{"formula": "CrSI", "sg": "Pmmn", "xc": "HSE12", "magnetic moment [μB/atom]": 1.0}
{"formula": "MgMnRh2", "sg": "R-3m", "xc": "HSE06", "magnetic moment [μB/atom]": 0.0}
{"formula": "antifluorite K2ReCl6", "sg": "Fm-3m", "case": "+1.5% strain applied along the [001] axis", "xc": "PBEsol+SOC", "remark": "not the ground state", "magnetic moment [μB/atom]": 0.3}
{"formula": "Na2BaIrO4", "sg": "I-4m2", "xc": "r²SCAN", "magnetic moment [μB/atom]": 0.0}
{"formula": "MnSnSe4", "sg": "P2/m", "case": "spins up-up-down-down", "xc": "LDA", "magnetic moment [μB/atom]": 0.0}
{"formula": "W8Co", "sg": "I4/mmm", "xc": "PBEsol", "remark": "doubtful: two programs disagree under PBEsol", "magnetic moment [μB/atom]": 0.2}
{"formula": "NiAg2CuO4", "sg": "P2/m", "xc": "PBEsol+SOC", "magnetic moment [μB/atom]": 0.2}
{"formula": "CrRhAs", "sg": "P-62m", "case": "magnetic moments in a 120° arrangement", "xc": "LDA", "magnetic moment [μB/atom]": 0.0}
{"formula": "NaMoF6", "sg": "Fm-3m", "xc": "MS-PBEl", "magnetic moment [μB/atom]": 0.1}
{"formula": "CoNiMn2", "sg": "P-6m2", "case": "keeping the CoNiPt2 lattice", "xc": "TM", "magnetic moment [μB/atom]": 2.4}
{"formula": "Fe2P2O7", "sg": "P21/c", "xc": "r²SCAN", "magnetic moment [μB/atom]": 0.7}
{"formula": "Fe4Pd3Ni", "sg": "I4/mmm", "case": "biaxial ε_∥ = +1.6%, (001) plane", "xc": "LDA (VWN)", "magnetic moment [μB/atom]": 1.6}
{"formula": "Ti3VSe3Te5", "sg": "P3m1", "xc": "r2SCAN+rVV10", "magnetic moment [μB/atom]": 0.1}
{"formula": "C4H12F2CuN20", "sg": "P4nc", "xc": "r2SCAN+D3(BJ)-ATM", "magnetic moment [μB/atom]": 0.0}
{"formula": "MoMnIr2", "sg": "P4/mmm", "xc": "v2-sregTM", "remark": "doubtful", "magnetic moment [μB/atom]": 0.3}
{"formula": "VRhCoPd", "sg": "Pmmm", "xc": "r²SCAN", "remark": "doubtful", "magnetic moment [μB/atom]": 0.2}